DFT results

Within DFT-r2SCAN, Fe2CoPt (P4/mmm) is found to have a color coordinate L* of 84, a CIELAB a* of 1, a CIELAB b* (+ yellow, − blue) of 2 and a C* of 2.